formula & symmetry & theory & result \\
\hline
tetragonal Bi3O2Se3 & I4/mmm, No. 139 & DFT-HSE06 & calculated band gap Eg 0.89 eV \\
tetragonal YPaAs2 & P4/nmm, No. 129 & DFT-r2SCAN & formation energy -1.50 eV atom⁻¹ \\
OsGaAl & Fdd2 & DFT-r2SCAN & shear modulus μ 120 GPa; Young's modulus 302 GPa \\
monoclinic Mn5Co3B32 & P2/m, No. 10 & DFT-r2SCAN & V/N 7.2 A^3/atom \\